Calculated properties

* Pd2Si (P-62m), interstitial Si: RPBE + dilute-defect thermodynamics (remark: not checked against measurements; the crystal distorts easily, so it may depend on the cell; a host atom left its site as it relaxed; may not be converged with the cell's size; may depend on the cell's size) effective formation energy at low temperature (stoichiometric crystal) 0.67 eV
* Ta2Si (I4/mcm), Si vacancy: PBEsol + dilute-defect thermodynamics (remark: not checked against measurements) effective formation energy at low temperature (stoichiometric crystal) 2.51 eV
* Al3Lu (Pm-3m), interstitial Al: RPBE + dilute-defect thermodynamics (remark: not checked against measurements) effective formation energy at low temperature (stoichiometric crystal) 1.72 eV
* tetragonal Hf2Si (I4/mcm), Si(i) defect: PBEsol + dilute-defect thermodynamics (remark: not checked against measurements) effective formation energy at low temperature (stoichiometric crystal) 4.69 eV
* Al3V (I4/mmm), interstitial Al, D022 structure: r²SCAN + dilute-defect thermodynamics (remark: not checked against measurements; a host atom left its site as it relaxed; may not be converged with the cell's size) effective formation energy at low temperature (stoichiometric crystal) 5.08 eV